DFT results

With r²SCAN, we obtain for monoclinic Y2Rh2Si (space group C2/c) a ⟨ε2^inter⟩ (800–2500 nm) of 36.

Calculations on monoclinic Ag2Ga2Te3Se (space group C2) with r2SCAN+rVV10 shifted to the HSE06 gap yield a n∞ of 2.96, an electronic dielectric constant of 8.77, an optical constant n at 589 nm of 3.49, an optical birefringence (λ → ∞) of 0.015, a Δn(589 nm) of 0.091 and an absorption threshold for vertical transitions at α = 1 μm⁻¹ of 1.42 eV.

Calculations on rhombohedral CuCoS2 (space group R-3m) with HSE06 yield a theoretical lowest direct bandgap of 2.53 eV and a theoretical band-gap energy (incl. SOC) of 1.27 eV.

Calculations on orthorhombic Sr3Mg4Pt4 (space group Immm) with r²SCAN yield a reflectance dip wavelength of 470 nm and a dip reflectance of 44 %.

With r²SCAN, we obtain for MgIrP (space group P21/c) an unscreened Drude ħω_p of 1.99 eV, a lowest principal unscreened plasma frequency of 1.72 eV, an energy of the lowest plasmon mode of 20.93 eV, a fraction of incident sunlight absorbed by an opaque specimen of 53 %, a light transmittance τv of a 10 nm layer of 29 % and a spectral width of the hyperbolic regime of 0.00 eV.

Calculations on monoclinic VAsO2 (space group C2/m) with r2SCAN+U yield a maximum local spin magnetic moment μ_spin within a sphere of 1.54 μB.

Calculations on monoclinic Ba2LaAg5S6 (space group C2/m) with r²SCAN yield a hole effective mass along b of 0.69 m0, a m* of holes at 27° from the a-axis of 2.2 m0 and a mh* (27° from c*) of 3.5 m0.

Calculations on trigonal SrGeSeO6 (space group P312) with r2SCAN + spin-orbit coupling yield a spin splitting ΔEVB of 5 meV and a conduction band spin-splitting energy of 0.00 meV.

With r²SCAN, we obtain for monoclinic Zr4Nb2Ga3N3 (space group C2/c) a V/N of 15 A^3/atom.

Calculations on La2MnTaN5 (space group Cmc21) with HSE06 yield a theoretical VBM–CBM gap of 0.0 eV.

Calculations on Ba2DyPaS6 (space group P21/c) with r2SCAN+rVV10 (remark: 4f levels left out) yield a theoretical VBM–CBM gap of 2.3 eV.

Calculations on YbTaH7 (space group P21/m) with r²SCAN yield a reflectivity for light of wavelength 450 nm of 18 %, a reflectivity for light of wavelength 550 nm of 20 %, a reflectivity for light of wavelength 633 nm of 21 % and a reflectivity for light of wavelength 650 nm of 20 %.

Calculations on tetragonal AgBiF4 (space group I41/amd) with r²SCAN yield a mean Ag Bader volume of 18.9 Å³, a mean Bi Bader volume of 16.7 Å³ and a mean F Bader volume of 13.7 Å³.

Calculations on tetragonal Mg3AuZn2 (space group P4/mmm) with r²SCAN yield an electric field gradient Vzz at Zn of -0.49 ×10²¹ V/m², a quadrupole asymmetry parameter for zinc of 0.00, an abs(CQ) for Zn of 1.44 MHz and a highest-frequency Zn NQR line of 0.433 MHz.

Calculations on tetragonal YbRuIrSi2 (space group I-4m2) with r²SCAN yield a reflectivity for light of wavelength 450 nm of 42 %, a reflectivity for light of wavelength 550 nm of 45 %, a reflectivity for light of wavelength 633 nm of 47 % and a reflectivity for light of wavelength 650 nm of 46 %.

With r²SCAN, we obtain for monoclinic Y3Cu4Al7 (space group C2/m) a Fermi-level density of states of 0.36 per eV per atom.